Task: estimate the r2SCAN with HSE06 band edges result for a Cr atom occupying a Zr lattice site (Cr_{Zr}) in cubic zirconium(IV) nitride (reservoirs: phases into which the host would decompose).
Answer: formation energy with Fermi level at valence band top (charge +2) 1.71 eV, formation energy with Fermi level at valence band top (charge +1) 1.67 eV, formation energy with Fermi level at valence band top (charge 0) 2.00 eV, formation energy with Fermi level at valence band top (charge -1) 2.56 eV and formation energy with Fermi level at valence band top (charge -2) 4.26 eV

Q: What does r2SCAN+rVV10 with HSE06 band edges give for interstitial H in Mg2P2Se6 (space group R-3) (in the growth that favours it most)?
A: The formation energy with Fermi level at valence band top (charge +1) is 0.44 eV, the formation energy with Fermi level at valence band top (charge 0) is 2.12 eV and the formation energy with Fermi level at valence band top (charge -1) is 3.07 eV.